Calculated properties

Formula	Symmetry	System	Method	Remark	Quadrupole coupling eQVzz/h of ²⁷Al [MHz]	Net spin on the atom (in its Voronoi cell) [electrons]
corundum (Al2O3)	-	O vacancy defect, charge -1, spin 1/2, about C1 symmetry, nucleus: Al with 5 O at 1.89 to 2.04 Å, with the most spin	PBEsol on HSE06 geometries	this charge is never the stable one	-7.84	0.221
wurtzite AlN	P63mc	As on N's site, charge +3, spin 1/2, about C1 symmetry, nucleus: Al with 4 N at 1.86 to 1.91 Å, 4.96 Å from the atom with the most spin	r2SCAN on HSE06 geometries	-	-3.99	0.008